[GGA-PBEsol] La2Co2Ga in R-3m: volume per atom = 24.4 Å^3/atom